First-principles data

Formula	Case	Theory	Remark	Result
clean (110) surface of molybdenum	Si atom (bonded to H and Cl, and to 3 Mo of the surface) of intact adsorbed SiH3Cl, surface concentration Γ = 0.89 nm⁻²	PBEsol ΔSCF on r2SCAN+rVV10 geometries	not checked against measurements; at best metastable, as a reacted form is lower	ΔBE(Si 2p3/2) vs. Si bonded to 3 H and Cl in SiH3Cl(g) (adsorbate-free surface work function added) -2.55 eV
clean (110) surface of tantalum	Si atom (in SiH3; bonded to 3 H, and to 3 Ta of the surface; one of 2 alike) of the adsorbed product of the step Si2H6 → SiH3* + SiH3*, surface concentration Γ = 0.81 nm⁻²	PBEsol ΔSCF on r2SCAN+rVV10 geometries	not checked against measurements; the product may have lower forms	work-function-corrected Si 2p3/2 BE shift (adsorbate-free surface Φ added) relative to Si bonded to 3 H and Si in gas-phase Si2H6 -2.19 eV
gaseous tetramethylsilane (SiMe4)	Si atom (bonded to 4 C), isolated-molecule calculation	CCSD(T) with a fixed core hole on r2SCAN+rVV10 geometries	-	ΔEB(Si 2p3/2) relative to Si bound to 4 H in SiH4(g) -1.37 eV
hydroxylated (0001) surface of wurtzite ZnO with 5.6 bridging OH groups per nm²	Si atom (bonded to 2 H and 2 I, and to O of the surface) of intact adsorbed SiH2I2, surface concentration Γ = 0.92 nm⁻²	r2SCAN ΔSCF on r2SCAN+rVV10 geometries	not checked against measurements; the slab has an unscreened polarization field; at best metastable, as a reacted form is lower; a bond of the surface opens	Si 2p3/2 core-electron binding energy shift (ΔCEBE) from Si attached to 2 H and 2 I in an isolated SiH2I2 molecule -3.30 eV; initial-state effect on the Si 2p3/2 XPS shift from Si bound to 2 H and 2 I in the free SiH2I2 molecule -2.05 eV; relaxation part of the Si 2p3/2 XPS chemical shift relative to silicon bonded to 2 hydrogen and 2 iodine atoms in gas-phase SiH2I2 -1.25 eV
Si(100)-(2×1) with the dangling bond of every dimer atom saturated by one F	Si atom (in C6H16NSi; bonded to 2 H and N, and to F of the surface) of reacted SiH3(NiPr2) (split into C6H16FNSi (with F from the slab, with no bond to the surface) and H (on Si)), surface concentration Γ = 0.85 nm⁻²	HSE06 ΔSCF on r2SCAN+rVV10 geometries	not checked against measurements; other products may be lower	Si 2p3/2 binding energy shift relative to Si bonded to 3 H and N in gas-phase SiH3(NiPr2) 0.74 eV
bare Rh(111)	Si atom (in a molecule with no bond to the surface; bonded to 3 H and N) of intact adsorbed SiH3(NiPr2), coverage 1.01 per nm²	PBEsol ΔSCF on r2SCAN+rVV10 geometries	not checked against measurements; at best metastable, as a reacted form is lower; the hole is probably overscreened in this small cell; a charge-transfer final state, so the main line may lie higher	ΔBE(Si 2p3/2) vs. Si bonded to 3 H and N in SiH3(NiPr2)(g) (adsorbate-free surface work function added) -0.24 eV
(101)-oriented α-cristobalite SiO2 with a single-silanol surface concentration of 4.9 × 10¹⁴ cm⁻²	Si atom (in C4H13N2OSi; bonded to O and 2 N, and to O of the surface) of the adsorbed product of the step O-SiH(NMe2)2* + H2O2 → O-Si(NMe2)2(OH)* + H2O (earlier: SiH(NMe2)3 binds at O-H and loses NMe2 as HNMe2), surface concentration Γ = 0.61 nm⁻²	HSE06 ΔSCF on r2SCAN+rVV10 geometries	not checked against measurements; the product may have lower forms	core-level Si 2p3/2 binding-energy shift relative to Si bonded to H and 3 N in gaseous SiH(NMe2)3 1.62 eV
hydroxylated m-HfO2(-111) with terminal and bridging OH coverages of 2.3 and 2.3 nm⁻²	Si atom (in Br3Si; bonded to 3 Br, and to 2 O of the surface) of reacted SiBr4 (split into Br3Si (on Hf and O) and Br (on Hf)), surface concentration Γ = 0.76 nm⁻²	HSE06 ΔSCF on r2SCAN+rVV10 geometries	not checked against measurements; other products may be lower	ΔEB(Si 2p3/2) relative to Si bound to 4 Br in SiBr4(g) -1.47 eV
p(2×2) asymmetric-dimer phase of clean Si0.5Ge0.5(100)	Si atom (in Cl3Si; bonded to 3 Cl, and to Ge of the surface) of reacted SiCl4 (split into Cl3Si (on Ge) and Cl (on Si)), surface concentration Γ = 0.82 nm⁻²	PBEsol ΔSCF on r2SCAN+rVV10 geometries	not checked against measurements; one random arrangement of the alloy; other products may be lower	ΔEB(Si 2p3/2) relative to Si bound to 4 Cl in SiCl4(g) -2.91 eV
clean (110) surface of tungsten	Si atom (bonded to N and 3 C) of intact adsorbed trimethyl(pyrrolidino)silane, surface concentration Γ = 0.88 nm⁻²	r2SCAN ΔSCF on r2SCAN+rVV10 geometries	not checked against measurements; the hole is probably overscreened in this small cell	core-level Si 2p3/2 binding-energy shift (relative to Si bonded to N and 3 C in gaseous SiMe3(NC4H8), after adding the adsorbate-free surface's work function) 0.48 eV; final-state (screening) part of the Si 2p3/2 shift (relative to Si bonded to N and 3 C in gaseous SiMe3(NC4H8), after adding the adsorbate-free surface's work function) -1.72 eV
Ru(0001), with a full layer of H in fcc hollows	Si atom (bonded to 2 H and 2 N, and to 3 Ru of the surface) of intact adsorbed SiH2(NEt2)2, coverage 0.63 per nm²	RPBE ΔSCF on r2SCAN+rVV10 geometries	not checked against measurements; at best metastable, as a reacted form is lower	core-level Si 2p3/2 binding-energy shift (relative to Si bonded to 2 H and 2 N in gaseous SiH2(NEt2)2, after adding the adsorbate-free surface's work function) -0.57 eV
bare GaAs(110)	Si atom (bonded to N and 3 C; one of 2 alike) of intact adsorbed SiMe3(NHSiMe3), coverage 0.74 per nm²	r2SCAN ΔSCF on r2SCAN+rVV10 geometries	not checked against measurements	ΔBE(Si 2p3/2) relative to Si bonded to N and 3 C in gas-phase SiMe3(NHSiMe3) 0.30 eV; initial-state part of the Si 2p3/2 shift (relative to Si bonded to N and 3 C in gaseous SiMe3(NHSiMe3)) 1.75 eV; final-state (screening) part of the Si 2p3/2 shift (relative to Si bonded to N and 3 C in gaseous SiMe3(NHSiMe3)) -1.45 eV